Computed values

MS-B86bl run on VNbO4 (I-4m2) finished: DOS near EF (about ±0.4 eV) = 0.378 states/eV per atom, degree of spin polarisation around EF = 90.23 %, largest local spin magnetic moment μ_spin = 1.812 Bohr magnetons
DFT-HSE06 run on TiRu2Ni2Al3 (Amm2) (remark: doubtful: the k-mesh, or the interpolation on it, may be too coarse) finished: DOS near EF (about ±0.4 eV) = 0.302 states/eV per atom
DFT-HSE06 run on Nb5Se4 (I4/m), Br(Se) defect, 1 of 12 replaced finished: DOS near EF (about ±0.4 eV) = 0.415 states/eV per atom
SOGGA11 run on Sc3Hf2ZrN6 (C2/m), neutral V(Sc) defect (site 1 of 2), 36-site supercell finished: DOS near EF (about ±0.4 eV) = 0.200 states/eV per atom
BEEF-vdW run on HfNbTi2O8 (Pmm2), P substituting for O (site 8 of 8), 1 in 16 finished: DOS near EF (about ±0.4 eV) = 0.286 states/eV per atom
DFT-PBEsol run on Sc4BiAs2 (P21/m), neutral V(Bi) defect, 28-site supercell finished: DOS near EF (about ±0.4 eV) = 0.743 states/eV per atom
DFT-PBEsol run on CaFe2BiO6 (R3), Mn(Fe) defect (site 2 of 2), 25% Mn doping finished: DOS near EF (about ±0.4 eV) = 0.370 states/eV per atom, degree of spin polarisation around EF = -34.06 %, total spin moment ms of the cell = 13.66 Bohr magnetons, largest local spin magnetic moment μ_spin = 3.095 Bohr magnetons
DFT-PBEsol run on NbSi4C5 (I-4m2), B(C) defect (site 2 of 3), 1 of 25 replaced finished: DOS near EF (about ±0.4 eV) = 0.250 states/eV per atom
DFT-PBEsol run on Mn3Ni (Fmmm) (remark: doubtful) finished: DOS near EF (about ±0.4 eV) = 1.015 states/eV per atom, degree of spin polarisation around EF = 12.55 %, largest local spin magnetic moment μ_spin = 1.709 Bohr magnetons
DFT-PBEsol run on Ni6Zn2C (Fm-3m) finished: DOS near EF (about ±0.4 eV) = 0.493 states/eV per atom
DFT-HSE06 run on Ag3Hg (Pm-3m), Ga(Hg) defect, 1 of 8 replaced finished: DOS near EF (about ±0.4 eV) = 0.225 states/eV per atom
DFT-HSE06 run on MgWSe4 (P2/c) finished: DOS near EF (about ±0.4 eV) = 0.116 states/eV per atom